Simulation summary

Q: What does r2SCAN meta-GGA give for Sn at the As position (Sn_As) (site 2 of 2) in AsIn3N2 (space group P3m1, No. 156) (sublattice concentration 1/6)?
A: The unit-cell edge length a is 3.738 angstrom, the unit cell dimension c is 19.29 angstrom, the mean distance between the dopant and its 4 nearest neighbours is 2.729 angstrom and the ΔV/V (per-atom volumes) is 1.035 %.

Task: estimate the r2SCAN meta-GGA result for N at the C position (N_C) (next to 3 Hf and 3 Ti) in C2Hf3S2Ti (space group P3m1, No. 156) (sublattice concentration 1/8).
Answer: unit-cell edge length a 3.343 angstrom, unit cell dimension c 11.78 angstrom, mean distance between the dopant and its 6 nearest neighbours 2.238 angstrom and ΔV/V (per-atom volumes) -0.404 %

Q: What does r2SCAN meta-GGA give for Ge at the Ni position (Ge_Ni) in NiB (nickel monoboride) (space group Cmcm, No. 63) (sublattice concentration 1/12)?
A: The unit-cell edge length a is 3.013 angstrom, the lattice constant b is 7.293 angstrom, the unit cell dimension c is 2.982 angstrom, the mean distance between the dopant and its 7 nearest neighbours is 2.231 angstrom and the ΔV/V (per-atom volumes) is 3.729 %.

Task: estimate the r2SCAN meta-GGA result for Al at the In position (Al_In) in copper indium gallium telluride (Cu2InGaTe4) (space group I-42m, No. 121) (sublattice concentration 1/4).
Answer: unit-cell edge length a 6.112 angstrom, unit cell dimension c 12.18 angstrom, mean distance between the dopant and its 4 nearest neighbours 2.673 angstrom and ΔV/V (per-atom volumes) -1.205 %

Task: estimate the r2SCAN meta-GGA result for As substituting for Si in Ti6GaSi (space group P-6m2) (1 in 6).
Answer: unit-cell edge length a 5.657 angstrom, unit cell dimension c 4.567 angstrom, mean distance between the dopant and its 12 nearest neighbours 2.825 angstrom and ΔV/V (per-atom volumes) 0.156 %

Q: What does r2SCAN meta-GGA give for AgBa2CuF2Te2 (space group P-4m2, No. 115)?
A: The unit-cell edge length a is 4.501 angstrom and the unit cell dimension c is 9.521 angstrom.

Task: estimate the r2SCAN meta-GGA result for Cr substituting for Mo (15-fold site) in Mo3NiB3 (space group Cmcm) (1 in 18).
Answer: unit-cell edge length a 3.169 angstrom, lattice constant b 8.383 angstrom, unit cell dimension c 10.70 angstrom, mean distance between the dopant and its 15 nearest neighbours 2.562 angstrom and ΔV/V (per-atom volumes) -0.830 %

Q: What does r2SCAN meta-GGA give for the Rh-In compound Rh2In3 (space group P-3m1, No. 164)?
A: The unit-cell edge length a is 4.488 angstrom, the unit cell dimension c is 5.493 angstrom, the mass density is 9.536 g cm⁻³, the mean nearest-neighbour distance is 2.723 angstrom and the shortest interatomic contact is 2.719 angstrom.

Q: What does r2SCAN meta-GGA give for V2Ru3Ge2 (space group R3m)?
A: The unit-cell edge length a is 4.164 angstrom, the unit cell dimension c is 20.22 angstrom, the mass density is 9.031 g cm⁻³, the mean nearest-neighbour distance is 2.484 angstrom and the shortest interatomic contact is 2.442 angstrom.

Q: What does r²SCAN+D3(BJ) give for Hf2S3Se (space group Pm)?
A: The unit-cell edge length a is 5.986 angstrom, the lattice constant b is 3.661 angstrom and the unit cell dimension c is 6.334 angstrom.

Q: What does DFT (PBEsol) give for Sn at the Mo position (Sn_Mo) (site 1 of 2) in beta′-molybdenum trioxide (sublattice concentration 1/8)?
A: The unit-cell edge length a is 7.671 angstrom, the lattice constant b is 7.663 angstrom, the unit cell dimension c is 10.88 angstrom, the mean distance between the dopant and its 6 nearest neighbours is 2.034 angstrom and the ΔV/V (per-atom volumes) is 4.062 %.

Task: estimate the r2SCAN meta-GGA result for Rb at the Cs position (Rb_Cs) in cesium palladium hydride (Cs2PdH2) (space group I4/mmm, No. 139) (sublattice concentration 1/10).
Answer: unit-cell edge length a 4.477 angstrom, unit cell dimension c 13.31 angstrom, mean distance between the dopant and its 5 nearest neighbours 3.045 angstrom and ΔV/V (per-atom volumes) -1.257 %